- Sc3IrZn3Ge2 in P-62m: DFT-r2SCAN electrons per atom (filled shells, Sc 3d) 1.9, band centre from the Fermi level (filled shells, Sc 3d) -2.06 eV, electrons per atom (filled shells, Ir 5d) 8.4, band centre from the Fermi level (filled shells, Ir 5d) -2.42 eV, electrons per atom (filled shells, Zn 3d) 9.9, band centre from the Fermi level (filled shells, Zn 3d) -7.27 eV
- V3O4F2 in P-1, no. 2: r2SCAN+U electrons per atom (filled shells, V 3d) 3.0, band centre from the valence band top (filled shells, V 3d) -2.83 eV, electrons per atom (filled shells, O 2p) 4.9, band centre from the valence band top (filled shells, O 2p) -4.23 eV, electrons per atom (filled shells, F 2p) 5.6, band centre from the valence band top (filled shells, F 2p) -6.51 eV
- Fe4Pd5Ag in P4/mmm: DFT-r2SCAN electrons per atom (filled shells, Fe 3d) 6.5, band centre from the Fermi level (filled shells, Fe 3d) -3.30 eV, electrons per atom (filled shells, Pd 4d) 9.4, band centre from the Fermi level (filled shells, Pd 4d) -3.29 eV, electrons per atom (filled shells, Ag 4d) 9.8, band centre from the Fermi level (filled shells, Ag 4d) -4.59 eV
- Ca2Fe2Ni15 in R-3m, no. 166: DFT-r2SCAN electrons per atom (filled shells, Fe 3d) 6.6, band centre from the Fermi level (filled shells, Fe 3d) -3.32 eV, electrons per atom (filled shells, Ni 3d) 8.9, band centre from the Fermi level (filled shells, Ni 3d) -2.14 eV
- Y2Au3Si in Pmm2, no. 25: DFT-r2SCAN electrons per atom (filled shells, Y 4d) 2.1, band centre from the Fermi level (filled shells, Y 4d) -2.95 eV, electrons per atom (filled shells, Au 5d) 9.6, band centre from the Fermi level (filled shells, Au 5d) -5.19 eV, electrons per atom (filled shells, Si 3p) 3.2, band centre from the Fermi level (filled shells, Si 3p) -3.26 eV
- LuPd5As in P4/mmm, no. 123: DFT-r2SCAN electrons per atom (filled shells, As 4s) 1.6, band centre from the Fermi level (filled shells, As 4s) -12.44 eV, electrons per atom (filled shells, As 4p) 3.5, band centre from the Fermi level (filled shells, As 4p) -4.99 eV
- Ba3(CO3)Cl4 in Pnma, no. 62: DFT-r2SCAN electrons per atom (filled shells, Ba 5p) 6.0, band centre from the valence band top (filled shells, Ba 5p) -10.73 eV, electrons per atom (filled shells, C 2p) 1.4, band centre from the valence band top (filled shells, C 2p) -5.59 eV, electrons per atom (filled shells, O 2p) 4.9, band centre from the valence band top (filled shells, O 2p) -2.82 eV
- Zr2TaNbGe2 in Immm: DFT-r2SCAN electrons per atom (filled shells, Zr 4d) 3.1, band centre from the Fermi level (filled shells, Zr 4d) -1.86 eV, electrons per atom (filled shells, Ta 5d) 4.0, band centre from the Fermi level (filled shells, Ta 5d) -2.13 eV, electrons per atom (filled shells, Nb 4d) 4.4, band centre from the Fermi level (filled shells, Nb 4d) -2.11 eV
- Rb2BaPbBr6 in P21/c: r2SCAN+rVV10 electrons per atom (filled shells, Rb 4p) 6.0, band centre from the valence band top (filled shells, Rb 4p) -9.36 eV, electrons per atom (filled shells, Ba 5p) 6.0, band centre from the valence band top (filled shells, Ba 5p) -11.39 eV, electrons per atom (filled shells, Pb 6s) 2.0, band centre from the valence band top (filled shells, Pb 6s) -6.07 eV
- WMoFeB2 in Imm2, no. 44: DFT-r2SCAN electrons per atom (filled shells, W 5d) 4.9, band centre from the Fermi level (filled shells, W 5d) -3.69 eV, electrons per atom (filled shells, Mo 4d) 5.2, band centre from the Fermi level (filled shells, Mo 4d) -3.52 eV, electrons per atom (filled shells, Fe 3d) 6.8, band centre from the Fermi level (filled shells, Fe 3d) -2.77 eV
- BaSrMgTaO6 in F-43m, no. 216: DFT-r2SCAN electrons per atom (filled shells, Ba 5p) 5.9, band centre from the Fermi level (filled shells, Ba 5p) -10.03 eV, electrons per atom (filled shells, Ta 5d) 2.4, band centre from the Fermi level (filled shells, Ta 5d) -3.26 eV, electrons per atom (filled shells, O 2p) 5.1, band centre from the Fermi level (filled shells, O 2p) -1.80 eV
- Fe2Al3Si in Fd-3m, no. 227: DFT-r2SCAN electrons per atom (filled shells, Fe 3d) 7.1, band centre from the Fermi level (filled shells, Fe 3d) -2.16 eV, electrons per atom (filled shells, Al 3p) 2.2, band centre from the Fermi level (filled shells, Al 3p) -4.66 eV, electrons per atom (filled shells, Si 3p) 2.9, band centre from the Fermi level (filled shells, Si 3p) -5.14 eV
- La4Au3Sb8 in P-4m2, no. 115: r2SCAN+rVV10 electrons per atom (filled shells, La 5d) 2.2, band centre from the Fermi level (filled shells, La 5d) -2.54 eV, electrons per atom (filled shells, La 4f) 0.2, band centre from the Fermi level (filled shells, La 4f) -1.42 eV, electrons per atom (filled shells, Au 5d) 9.6, band centre from the Fermi level (filled shells, Au 5d) -4.80 eV
- Sr2CrWO6 in I4/mmm, no. 139: r2SCAN+U electrons per atom (filled shells, Cr 3d) 4.1, band centre from the valence band top (filled shells, Cr 3d) -4.29 eV, electrons per atom (filled shells, W 5d) 3.3, band centre from the valence band top (filled shells, W 5d) -6.20 eV, electrons per atom (filled shells, O 2p) 5.1, band centre from the valence band top (filled shells, O 2p) -5.16 eV
- Li3Tl3MgBr8 in R-3m: r2SCAN+rVV10 electrons per atom (filled shells, Tl 6s) 1.9, band centre from the valence band top (filled shells, Tl 6s) -3.90 eV, electrons per atom (filled shells, Tl 6p) 0.8, electrons per atom (filled shells, Br 4p) 5.6, band centre from the valence band top (filled shells, Br 4p) -2.04 eV
- SrRu2O8 in C2/c, no. 15: DFT-r2SCAN electrons per atom (filled shells, Ru 4d) 5.2, band centre from the Fermi level (filled shells, Ru 4d) -7.02 eV, electrons per atom (filled shells, O 2p) 4.7, band centre from the Fermi level (filled shells, O 2p) -4.31 eV
- La2Al3Sn3 in Pmmm, no. 47: DFT-r2SCAN electrons per atom (filled shells, La 5d) 2.6, band centre from the Fermi level (filled shells, La 5d) -2.50 eV, electrons per atom (filled shells, La 4f) 0.2, band centre from the Fermi level (filled shells, La 4f) -1.14 eV, electrons per atom (filled shells, Al 3p) 1.8, band centre from the Fermi level (filled shells, Al 3p) -2.95 eV
- MgIn2Sn in P4mm: DFT-r2SCAN electrons per atom (filled shells, In 5s) 1.4, band centre from the Fermi level (filled shells, In 5s) -4.59 eV, electrons per atom (filled shells, In 5p) 1.9, band centre from the Fermi level (filled shells, In 5p) -3.46 eV, electrons per atom (filled shells, Sn 5s) 1.7, band centre from the Fermi level (filled shells, Sn 5s) -6.84 eV
- SiS2 in C2: r2SCAN+rVV10 electrons per atom (filled shells, Si 3p) 2.2, electrons per atom (filled shells, S 3p) 4.6, band centre from the valence band top (filled shells, S 3p) -2.67 eV
- Au2PbP2 in Cmcm, no. 63: DFT-r2SCAN electrons per atom (filled shells, P 3p) 3.5, band centre from the Fermi level (filled shells, P 3p) -5.29 eV
- Gd2S3-type Y2O3 in Pnma: DFT-r2SCAN electrons per atom (filled shells, Y 4d) 1.2, band centre from the valence band top (filled shells, Y 4d) -2.32 eV, electrons per atom (filled shells, O 2p) 4.9, band centre from the valence band top (filled shells, O 2p) -1.73 eV
- AcAg(SeO4)2 in P-1, no. 2: DFT-r2SCAN electrons per atom (filled shells, Se 4p) 1.4, band centre from the valence band top (filled shells, Se 4p) -6.31 eV, electrons per atom (filled shells, O 2p) 4.8, band centre from the valence band top (filled shells, O 2p) -3.22 eV
- NiRhCu4 in P4/mmm, no. 123: DFT-r2SCAN electrons per atom (filled shells, Ni 3d) 9.0, band centre from the Fermi level (filled shells, Ni 3d) -1.43 eV, electrons per atom (filled shells, Rh 4d) 8.4, band centre from the Fermi level (filled shells, Rh 4d) -2.74 eV, electrons per atom (filled shells, Cu 3d) 9.8, band centre from the Fermi level (filled shells, Cu 3d) -2.88 eV
- LaIrAuGe2 in P4/nmm, no. 129: DFT-r2SCAN electrons per atom (filled shells, La 5d) 2.1, band centre from the Fermi level (filled shells, La 5d) -2.70 eV, electrons per atom (filled shells, La 4f) 0.2, band centre from the Fermi level (filled shells, La 4f) -1.94 eV, electrons per atom (filled shells, Ir 5d) 8.1, band centre from the Fermi level (filled shells, Ir 5d) -2.89 eV
- GdGaGe2O7 in P2_1/c, no. 14: DFT-r2SCAN electrons per atom (filled shells, Ga 4p) 0.7, band centre from the valence band top (filled shells, Ga 4p) -3.62 eV, electrons per atom (filled shells, Ge 4s) 0.6, band centre from the valence band top (filled shells, Ge 4s) -7.04 eV, electrons per atom (filled shells, Ge 4p) 1.0, band centre from the valence band top (filled shells, Ge 4p) -3.88 eV
- CaCuSiO4·H2O in P2_1/c, no. 14: r2SCAN+U electrons per atom (filled shells, O 2p) 5.2, band centre from the valence band top (filled shells, O 2p) -2.93 eV
- Ni2F5 in C2/m, no. 12: r2SCAN+U electrons per atom (filled shells, Ni 3d) 8.0, band centre from the Fermi level (filled shells, Ni 3d) -2.98 eV, electrons per atom (filled shells, F 2p) 5.7, band centre from the Fermi level (filled shells, F 2p) -3.22 eV
- Ag4ZnIn in P4/mmm, no. 123: DFT-r2SCAN electrons per atom (filled shells, In 5p) 2.4, band centre from the Fermi level (filled shells, In 5p) -3.54 eV
- Sc5Pt2Sb in I4/mcm, no. 140: DFT-r2SCAN electrons per atom (filled shells, Sc 3d) 1.8, band centre from the Fermi level (filled shells, Sc 3d) -1.99 eV, electrons per atom (filled shells, Pt 5d) 9.0, band centre from the Fermi level (filled shells, Pt 5d) -3.94 eV, electrons per atom (filled shells, Sb 5s) 1.6, band centre from the Fermi level (filled shells, Sb 5s) -10.14 eV
- Li3Sr2TaN4 in Pnnm, no. 58: DFT-r2SCAN electrons per atom (filled shells, Ta 5d) 3.0, band centre from the valence band top (filled shells, Ta 5d) -2.50 eV, electrons per atom (filled shells, N 2p) 4.6, band centre from the valence band top (filled shells, N 2p) -1.59 eV
- Zr3Ni8In in R3m, no. 160: DFT-r2SCAN electrons per atom (filled shells, Zr 4d) 3.2, band centre from the Fermi level (filled shells, Zr 4d) -2.77 eV, electrons per atom (filled shells, Ni 3d) 8.8, band centre from the Fermi level (filled shells, Ni 3d) -2.19 eV, electrons per atom (filled shells, In 5s) 1.2, band centre from the Fermi level (filled shells, In 5s) -6.79 eV
- Ti3Ni4P4 in Immm: DFT-r2SCAN electrons per atom (filled shells, Ti 3d) 3.0, band centre from the Fermi level (filled shells, Ti 3d) -2.55 eV, electrons per atom (filled shells, Ni 3d) 8.9, band centre from the Fermi level (filled shells, Ni 3d) -2.78 eV, electrons per atom (filled shells, P 3p) 3.9, band centre from the Fermi level (filled shells, P 3p) -5.29 eV